DFT results

| formula | symmetry | system | theory | result |
|---|---|---|---|---|
| ScZrTe | P4/nmm | In substituting for Sc, 1 in 8 | r²SCAN | substitution energy 2.6 eV |
| Sr2Cu4GeAs3 | P-4m2 | neutral interstitial N, 30 atoms/cell | r2SCAN+SOC | density of states within about 0.4 eV of the Fermi level 0.299 states/eV per atom |